formula & space group & functional & result \\
\hline
TiCoAl & Pnma & r2SCAN & unscreened plasma frequency 2.62 eV; rms band velocity at the Fermi level 2.57 ×10⁵ m/s; ρ$_0$ × λ 20.0 ×10⁻¹⁶ Ω m²; lowest Drude plasma frequency 2.25 eV; maximum plasma energy ħω_p 2.91 eV; best-axis ρλ 16.4 ×10⁻¹⁶ Ω m² \\
Sr$_2$Ni$_5$Ga$_4$ & Fmmm & r2SCAN & unscreened plasma frequency 3.05 eV; rms band velocity at the Fermi level 3.31 ×10⁵ m/s; ρ$_0$ × λ 19.6 ×10⁻¹⁶ Ω m²; lowest Drude plasma frequency 2.11 eV; maximum plasma energy ħω_p 4.07 eV; best-axis ρλ 11.9 ×10⁻¹⁶ Ω m² \\
Mg$_2$ZnAl$_2$ & P4/mbm & r2SCAN & unscreened plasma frequency 6.19 eV; rms band velocity at the Fermi level 9.60 ×10⁵ m/s; ρ$_0$ × λ 13.2 ×10⁻¹⁶ Ω m²; lowest Drude plasma frequency 5.70 eV; maximum plasma energy ħω_p 7.07 eV; best-axis ρλ 10.7 ×10⁻¹⁶ Ω m² \\
CaPtRhO6 & P-31c & r2SCAN & unscreened plasma frequency 0.74 eV; rms band velocity at the Fermi level 1.53 ×10⁵ m/s; ρ$_0$ × λ 145 ×10⁻¹⁶ Ω m²; lowest Drude plasma frequency 0.71 eV; maximum plasma energy ħω_p 0.80 eV; best-axis ρλ 115 ×10⁻¹⁶ Ω m² \\
Mg$_2$Ni$_3$Al & P6$_3$/mmc & r2SCAN & unscreened plasma frequency 4.77 eV; rms band velocity at the Fermi level 5.19 ×10⁵ m/s; ρ$_0$ × λ 11.6 ×10⁻¹⁶ Ω m²; lowest Drude plasma frequency 3.73 eV; maximum plasma energy ħω_p 6.36 eV; best-axis ρλ 6.66 ×10⁻¹⁶ Ω m² \\
Nb$_3$Al$_3$N & Fd$\bar{3}$m & r2SCAN & unscreened plasma frequency 2.71 eV; rms band velocity at the Fermi level 3.03 ×10⁵ m/s; ρ$_0$ × λ 21.2 ×10⁻¹⁶ Ω m² \\
CaLaPt$_2$As$_2$ & P$\bar{3}$m1 & r2SCAN & unscreened plasma frequency 3.74 eV; rms band velocity at the Fermi level 7.45 ×10⁵ m/s; ρ$_0$ × λ 26.9 ×10⁻¹⁶ Ω m²; lowest Drude plasma frequency 0.79 eV; maximum plasma energy ħω_p 4.55 eV; best-axis ρλ 18.2 ×10⁻¹⁶ Ω m² \\
Mg$_3$Mo$_2$Al$_{18}$ & Fd$\bar{3}$m & r2SCAN & unscreened plasma frequency 1.85 eV; rms band velocity at the Fermi level 2.79 ×10⁵ m/s; ρ$_0$ × λ 43.6 ×10⁻¹⁶ Ω m² \\
W$_2$RuB$_2$ & P4/mnc & r2SCAN & unscreened plasma frequency 2.42 eV; rms band velocity at the Fermi level 3.01 ×10⁵ m/s; ρ$_0$ × λ 28.3 ×10⁻¹⁶ Ω m²; lowest Drude plasma frequency 2.13 eV; maximum plasma energy ħω_p 2.90 eV; best-axis ρλ 21.4 ×10⁻¹⁶ Ω m² \\
Mg6Rh5Cu & Immm & r2SCAN & unscreened plasma frequency 5.02 eV; rms band velocity at the Fermi level 5.87 ×10⁵ m/s; ρ$_0$ × λ 12.7 ×10⁻¹⁶ Ω m²; lowest Drude plasma frequency 4.72 eV; maximum plasma energy ħω_p 5.21 eV; best-axis ρλ 11.8 ×10⁻¹⁶ Ω m² \\
Au$_7$InAl$_2$ & I4/mmm & r2SCAN & unscreened plasma frequency 6.85 eV; rms band velocity at the Fermi level 11.8 ×10⁵ m/s; ρ$_0$ × λ 12.7 ×10⁻¹⁶ Ω m²; lowest Drude plasma frequency 4.68 eV; maximum plasma energy ħω_p 7.71 eV; best-axis ρλ 10.2 ×10⁻¹⁶ Ω m² \\
Sr7Al13 & P-3m1 & r2SCAN & unscreened plasma frequency 3.29 eV; rms band velocity at the Fermi level 4.82 ×10⁵ m/s; ρ$_0$ × λ 24.6 ×10⁻¹⁶ Ω m²; lowest Drude plasma frequency 1.81 eV; maximum plasma energy ħω_p 3.82 eV; best-axis ρλ 19.3 ×10⁻¹⁶ Ω m² \\